Computed values

monoclinic HfO₂ (space group P2₁/c, #14), C dopant on an O site neighboring the H interstitial, on the O site with 3 Hf neighbours at a mean 2.08 Å, net spin 1 μB at charge +2 and 0 μB at charge +1; r2SCAN (remark: it has rearranged away from the named sites; one charge is never the lowest (negative U); such values missed their lab check); Franck–Condon shift d_FC in charge state +2, from the geometry of charge state +1 1.09 eV; mean number of phonons emitted (Huang–Rhys factor) on relaxing in charge state +2 from the charge +1 geometry 26; effective phonon energy ħΩ in charge state +2, along the +2/+1 configuration coordinate 36 meV; Franck–Condon shift d_FC in charge state +1, from the geometry of charge state +2 1.06 eV; mean number of phonons emitted (Huang–Rhys factor) on relaxing in charge state +1 from the charge +2 geometry 26; effective phonon energy ħΩ in charge state +1, along the +2/+1 configuration coordinate 34 meV
α-quartz SiO₂, P dopant on a Si site, net spin 1 μB at charge 0 and 0 μB at charge -1, in a metastable form at charge 0; HISS (remark: one charge is never the lowest (negative U); such values missed their lab check); Franck–Condon shift d_FC in charge state 0, from the geometry of charge state -1 3.79 eV; Franck–Condon shift d_FC in charge state -1, from the geometry of charge state 0 2.62 eV
baddeleyite (ZrO₂), Re dopant on a Zr site, net spin 2 μB at charge -1 and 1 μB at charge -2, in a metastable form at charge -2; r2SCAN (remark: one charge is never the lowest (negative U); one charge would lose its carrier to a band; such values missed their lab check); Franck–Condon shift d_FC in charge state -1, from the geometry of charge state -2 1.36 eV
sapphire (Al₂O₃), Se dopant on an O site, net spin 0 μB at charge +6 and 1 μB at charge +5; DD-r²SCAN (remark: it has rearranged away from the named sites; an unsure charge correction; such values missed their lab check); Franck–Condon shift d_FC in charge state +6, from the geometry of charge state +5 1.52 eV; Franck–Condon shift d_FC in charge state +5, from the geometry of charge state +6 3.09 eV
diamond cubic Si (space group Fd-3m), C on Si's site next to a vacancy of Si, net spin 1 μB at charge -1 and 0 μB at charge -2; r2SCAN (remark: the spin is unsure; one charge would lose its carrier to a band; such values missed their lab check); Franck–Condon shift d_FC in charge state -1, from the geometry of charge state -2 0.19 eV; mean number of phonons emitted (Huang–Rhys factor) on relaxing in charge state -1 from the charge -2 geometry 12; effective phonon energy ħΩ in charge state -1, along the -1/-2 configuration coordinate 15 meV; Franck–Condon shift d_FC in charge state -2, from the geometry of charge state -1 0.25 eV; mean number of phonons emitted (Huang–Rhys factor) on relaxing in charge state -2 from the charge -1 geometry 16; effective phonon energy ħΩ in charge state -2, along the -1/-2 configuration coordinate 16 meV
CuAu-I ordered In₀.₅Ga₀.₅As (space group P4̄m2, #115), vacant Ga site, net spin 1 μB at charge -2 and 0 μB at charge -3; HSE06 (remark: such values missed their lab check); Franck–Condon shift d_FC in charge state -2, from the geometry of charge state -3 0.12 eV; mean number of phonons emitted (Huang–Rhys factor) on relaxing in charge state -2 from the charge -3 geometry 13; effective phonon energy ħΩ in charge state -2, along the -2/-3 configuration coordinate 8 meV; Franck–Condon shift d_FC in charge state -3, from the geometry of charge state -2 0.26 eV; mean number of phonons emitted (Huang–Rhys factor) on relaxing in charge state -3 from the charge -2 geometry 22; effective phonon energy ħΩ in charge state -3, along the -2/-3 configuration coordinate 11 meV
beta-Ga₂O₃ (space group C2/m, #12), As dopant on an O site, on the O site with 3 Ga neighbours at a mean 1.87 Å, net spin 0 μB at charge +1 and 1 μB at charge 0, in a metastable form at charge 0; HSE06 (remark: one charge is never the lowest (negative U); from an extrapolated curve; such values missed their lab check); Franck–Condon shift d_FC in charge state 0, from the geometry of charge state +1 1.60 eV; mean number of phonons emitted (Huang–Rhys factor) on relaxing in charge state 0 from the charge +1 geometry 46
zinc blende Si₀.₅Ge₀.₅, Ge self-interstitial, an ordered alloy, net spin 1 μB at charge +1 and 0 μB at charge 0, in a metastable form at charge +1; DD-r²SCAN (remark: one charge is never the lowest (negative U); the same atoms are lower as another defect; such values missed their lab check); Franck–Condon shift d_FC in charge state +1, from the geometry of charge state 0 0.31 eV; Franck–Condon shift d_FC in charge state 0, from the geometry of charge state +1 0.41 eV